PBE run on In2 N2 S2 Zr1 (P-6m2), under 8 GPa pressure finished: change in volume = -6.270 %
PET-MAD-S 1.6 (machine-learned potential) run on Hf5ZrN6 (P-6m2), -1% biaxial strain in the (0001) plane finished: volume = 11.4 Å³/atom
HSE06 run on 24R-SiC (R3m) finished: calculated band gap = 2.66 eV [measured: band gap = 2.73 eV (24R, indirect, exciton energy gap, free-exciton binding energy not added, low temperature, optical absorption and luminescence)]
r2SCAN run on Cu5 Nb1 (P6_322) finished: calculated band gap = 0.00 eV